{"formula": "ErSeI", "sg": "Pmmn", "case": "sheet, 1 layer", "xc": "r²SCAN+D3(BJ)", "remark": "not the ground state", "VBM depth below vacuum [eV]": 6.51}
{"formula": "Ti4CoZn3", "sg": "P4/mmm", "xc": "HSEsol", "calculated Eg [eV]": 0.00}
{"formula": "ε-Cu3Sn", "sg": "Pmmn", "xc": "rMS-RPBEl", "DOS within ~0.4 eV of EF [states/eV per atom]": 0.264}
{"formula": "tetragonal Mg2Sc2Pd", "sg": "I4/mmm", "case": "neutral Sc(Pd) defect, relative to the pure elements, supercell of 25 atoms", "xc": "PET-OMAD-S (machine-learned potential)", "energy of formation [eV]": 2.21}
{"formula": "tetragonal Mg5Au3(100) slab", "sg": "I4/mcm", "case": "10.6 Å slab", "xc": "r2SCAN meta-GGA", "DOS within ~0.2 eV of EF [states/eV per atom]": 0.372}
{"formula": "MgTi4S8", "sg": "R-3m", "case": "P substituting for S (3-fold site), 1 in 32", "xc": "r2SCAN meta-GGA", "substitution energy [eV]": 1.89}
{"formula": "Pd2NiZn", "sg": "P4/mmm", "case": "neutral Zn-on-Pd antisite, 32-atom cell", "xc": "HSEsol", "DOS within ~0.4 eV of EF [states/eV per atom]": 0.443}
{"formula": "rhombohedral ZrNb2N3", "sg": "R32", "case": "neutral Zr(Nb) defect (site 2 of 2), relative to the pure elements, supercell of 48 atoms", "xc": "GGA-PBEsol", "energy of formation [eV]": -1.06}
{"formula": "orthorhombic La2RhSn4(110) slab", "sg": "Amm2", "case": "8.1 Å slab", "xc": "GGA-PBEsol", "γ_surf [J/m²]": 1.05}
{"formula": "tetragonal Mg3WPt12", "sg": "P4/mmm", "case": "neutral V(Pt) defect (site 5 of 5), 32-atom host supercell", "xc": "HSE06 hybrid DFT", "DOS within ~0.4 eV of EF [states/eV per atom]": 0.511}
{"formula": "hexagonal GdPd2Ga3", "sg": "P6/mmm", "xc": "HSE06 hybrid DFT", "calculated Eg [eV]": 0.00}
{"formula": "tetragonal CaCuCl4", "sg": "I4/mcm", "xc": "PET-OMat-S (machine-learned potential)", "single-crystal elastic constant C44 [GPa]": 8.69, "max. Γ phonon freq. (computed cell) [1/cm]": 275.6, "νH": 0.347, "isotropic aggregate VP [km/s]": 4.446, "transverse elastic wave velocity in the polycrystal [km/s]": 2.152, "elastic Debye temperature θD [K]": 252.0}
{"formula": "rhombohedral IrRh4", "sg": "R-3m", "case": "Ag(Rh) defect (next to 3 Ir and 9 Rh), on 1 of 28 sublattice sites", "xc": "HSE06 hybrid DFT", "DOS within ~0.4 eV of EF [states/eV per atom]": 0.878}
{"formula": "trigonal Zr3Ti3GeSi2", "sg": "P31m", "case": "Ta(Ti) defect, on 1 of 9 sublattice sites", "xc": "r2SCAN meta-GGA", "a-axis lattice constant [Å]": 7.067, "unit cell dimension c [Å]": 3.705, "⟨d⟩ from the doped site to its 12 NNs [Å]": 2.943, "relative change in volume per atom [%]": 0.191}
{"formula": "Ag2Al2SSe3", "sg": "C2", "xc": "HSE06 hybrid DFT", "optical transition energy (median) [eV]": 6.844}
{"formula": "tetragonal Mg2TiSn", "sg": "P4/mmm", "case": "In(Mg) defect, on 1 of 16 sublattice sites", "xc": "r²SCAN+rVV10", "DOS within ~0.4 eV of EF [states/eV per atom]": 0.590}
{"formula": "rhombohedral AuCu5Sn6", "sg": "R-3", "xc": "GGA-PBEsol", "DOS within ~0.4 eV of EF [states/eV per atom]": 0.338}
{"formula": "orthorhombic TaNbGe", "sg": "Pnma", "case": "Si(Ge) defect, on 1 of 8 sublattice sites", "xc": "MACE-MPA-0 (machine-learned potential)", "substitution energy [eV]": -0.54}
{"formula": "triclinic La6GeP2Te3", "sg": "P-1", "case": "neutral V(Te) defect (site 1 of 2), 36-atom host supercell", "xc": "r2SCAN meta-GGA", "mean outward NN displacement Δr around the defect [Å]": 0.003, "maximum atomic displacement in the host lattice [Å]": 0.051}
{"formula": "tetragonal Sc2PtPd", "sg": "P4/mmm", "case": "Lu(Sc) defect, on 1 of 16 sublattice sites", "xc": "r2SCAN meta-GGA", "a-axis lattice constant [Å]": 4.640, "unit cell dimension c [Å]": 3.324, "⟨d⟩ from the doped site to its 8 NNs [Å]": 2.905, "relative change in volume per atom [%]": 0.752}
{"formula": "tetragonal Hf2RuZn", "sg": "P4/mmm", "xc": "r²SCAN+SOC", "DOS within ~0.4 eV of EF [states/eV per atom]": 0.397}
{"formula": "B2 cobalt monoaluminide", "case": "Zn(Al) defect, on 1 of 16 sublattice sites", "xc": "BEEF-vdW", "substitution energy [eV]": 1.12}
{"formula": "monoclinic Tl2PdHgCl6(100) slab", "sg": "C2/m", "case": "10.3 Å slab", "xc": "HLE17", "E_vac − E_CBM [eV]": 5.76}
{"formula": "HfZr6N7", "sg": "C2/m", "case": "neutral Zr vacancy (site 1 of 3), 28-atom cell", "xc": "TM", "DOS within ~0.4 eV of EF [states/eV per atom]": 0.287}